| Crystal | Case | Functional | Remark | Energy relative to Ab Bc stacking [meV per unit cell] | vdW gap d_vdW (atomic plane to atomic plane) [Å] | Electrostatic potential difference (vacuum above minus vacuum below) [mV] |
|---|---|---|---|---|---|---|
| parallel bilayer of boron phosphide with its upper layer shifted 5/12 of the cell's long diagonal from Ab Ab stacking | sites lettered from the bottom, anions in capitals, Ab Bc is at 1/3 | r2SCAN+rVV10 | not checked against measurements | 4.45 | 3.774 | 95.2 |